Computed values

## bare cubic TaN(100), distorted, surface Ta atom (bonded to 4 N, and to N of the adsorbate; 0.5 Å below the adsorbate-free surface's top heavy atom) beside intact adsorbed W(NtBu)2(NMe2)2, coverage 0.65 per nm²
r²SCAN+rVV10 results
remark: the thin slab distorts; the surface is metastable, as it has a lower form; at best metastable, as a reacted form is lower; a bond of the surface opens
minimum Ta–N bond length: 2.23 Å
d$_{max}$(Ta–N): 2.36 Å
tantalum–nitrogen bond distance to the adsorbate: 2.15 Å